Computed values

compound & space group & functional & remark & calculated band gap Eg [eV] \\
\hline
trigonal InGaUBr6 & P-31c, trigonal & HSE & - & 1.9 \\
C22H30N12O8Zn & P-1 & HSE & - & 4.5 \\
tetragonal FrBrCl & I4/mmm, tetragonal & HSE & - & 3.3 \\
monoclinic SrAg2GeSe2S2 & C2, monoclinic & r²SCAN & - & 0.6 \\
rhombohedral K2FeTeO6 & R-3m, rhombohedral & HSE & - & 0.1 \\
HoErGeBr2 & P3m1 & HSE & 4f levels left out & 0.4 \\
CaIn2UTe4 & P2/m & HSE & - & 0.0 \\
monoclinic MgSO3 & P2_1/c, monoclinic & r²SCAN & - & 5.6 \\
monoclinic Tl2PbPuSe4 & P2/m, monoclinic & r²SCAN+rVV10 & - & 0.0 \\
Na3CrO4 & P21 & HSE & - & 2.4 \\
monoclinic Ba4Au2O & P2_1/m, monoclinic & HSE & - & 0.0 \\
monoclinic Tl5LaS4 & C2/m, monoclinic & HSE & - & 0.9 \\
Ca2Co(BO3)2 & C2/m & HSE & - & 4.8 \\
monoclinic C7H4AgBrO3 & P2_1/c, monoclinic & r²SCAN+rVV10 & - & 2.7 \\
orthorhombic TlRa2LaCu2O7 & Pmm2, orthorhombic & HSE & - & 2.3 \\
trigonal Na2GeTeO6 & P-31c, trigonal & HSE & - & 4.9 \\